Simulation summary

[EAM (force field)] Zr2TiAu (space group P4/mmm), (110) surface, 8.8 Å film: surface energy = 1.32 J m⁻²
[PBEsol] Sc6As5Se (space group C2/m), (010) surface, 11.5 Å film: average DOS within approximately ±0.2 eV of the Fermi level = 0.340 states/eV per atom
[HSE06] Fr3IrF6 (space group Fm-3m, no. 225): unit cell dimension a = 9.766 Å, calculated density = 6.955 g/cm^3, mean NN distance = 2.391 Å, shortest interatomic distance = 2.011 Å
[PBEsol] IrCo8 (space group I4/mmm, no. 139), (001)-oriented surface, 3.5 Å film: surface energy = 2.89 J m⁻²